{"compound": "ordered Hf0.5Zr0.5O2", "space_group": "Pc", "system": "W_Hf–H_i complex, polar orthorhombic phase, Hf and Zr in alternate (001) planes, charge -1, spin 1, about C1 symmetry, nucleus: Zr with 7 O at 2.04 to 2.26 Å, 3.41 Å from the atom with the most spin", "method": "r²SCAN on HSE06 geometries", "remark": "hardly checked against measurements for such a metal; the isotropic part lacks core polarization; in a test radical the isotropic part was over 25% off the all-electron value", "axial hyperfine parameter b of ⁹¹Zr (defined by A∥ = a + 2b) [MHz]": -0.39}
{"compound": "monoclinic ZrO2", "system": "Ti_Zr–F_i complex, charge -2, spin 1/2, about C1 symmetry, nucleus: Zr with 7 O at 2.03 to 2.33 Å, 3.74 Å from the atom with the most spin", "method": "PBEsol on HSE06 geometries", "remark": "hardly checked against measurements for such a metal; the isotropic part lacks core polarization", "axial hyperfine parameter b of ⁹¹Zr (defined by A∥ = a + 2b) [MHz]": -0.99}
{"compound": "zircon-type ZrSiO4", "system": "La_Zr–H_i complex, charge +2, spin 1, about C1 symmetry, nucleus: Zr with 8 O at 2.05 to 2.31 Å, 8.31 Å from the atom with the most spin", "method": "DFT-HSE06", "remark": "the defect's images may have set the spin's place; the isotropic part lacks core polarization", "axial hyperfine parameter b of ⁹¹Zr (defined by A∥ = a + 2b) [MHz]": -0.23}